Computed values

HSE06 predicts that neutral In_Ag (site 2 of 3) in AuAg5In2 (Pbam) (32-atom cell, μ_i = μ_i(pure element)) (remark: doubtful: it includes the strain energy of another functional's geometry) has a ΔE_f of 0.32 eV. HSE06 gives a neutral In vacancy (site 2 of 4) in In3Se2S2 (R3m) (28-atom cell, from the pure elements) (remark: doubtful: it includes the strain energy of another functional's geometry) a ΔE_f of -0.06 eV. PBEsol predicts that neutral V_Mo in Na4MoN2O2 (P-1) (36-atom cell, μ_i = μ_i(pure element)) has a ΔE_f of 5.72 eV. HSE06 predicts that a neutral Al vacancy (site 2 of 2) in GaAl3P4 (Amm2) (32-atom cell, from the pure elements) (remark: doubtful: it includes the strain energy of another functional's geometry) has a ΔE_f of 5.76 eV. optB86b-vdW predicts that neutral Zr_Cu in ZrRh2Cu (Fm-3m) (32-atom cell, μ_i = μ_i(pure element)) (remark: doubtful: it includes the strain energy of another functional's geometry) has a ΔE_f of -1.90 eV. BEEF-vdW predicts that neutral Hf_Zr in Hf2ZrTiN2 (Amm2) (24-atom cell, μ_i = μ_i(pure element)) (remark: doubtful: it includes the strain energy of another functional's geometry) has a ΔE_f of -0.01 eV. HSE06 gives neutral La_Cu in LaY2Cu2Al7 (C2/m) (36-atom cell, μ_i = μ_i(pure element)) (remark: doubtful: it includes the strain energy of another functional's geometry) a ΔE_f of 3.41 eV. HSE06 gives a neutral Sr vacancy in SrPd4Si2 (P42/mnm) (28-atom cell, from the pure elements) (remark: doubtful: it includes the strain energy of another functional's geometry) a ΔE_f of 2.68 eV. LDA gives neutral V_Sb (site 2 of 4) in In5AsSb4 (Cm) (30-atom cell, μ_i = μ_i(pure element)) (remark: doubtful: it includes the strain energy of another functional's geometry) a ΔE_f of 2.64 eV. r²SCAN predicts that neutral V_Ag (site 2 of 5) in Ag5In3 (P3m1) (32-atom host supercell, Ag-rich regime) (remark: doubtful) has a ΔE_f of 0.63 eV. r²SCAN gives neutral V_Zr in Zr2Ir3PtSi4 (P-4m2) (30-atom cell, μ_i = μ_i(pure element)) a ΔE_f of 3.64 eV. PBEsol gives neutral Ca_Au in BaCaAu2 (Fm-3m) (32-atom cell, μ_i = μ_i(pure element)) a ΔE_f of 1.50 eV.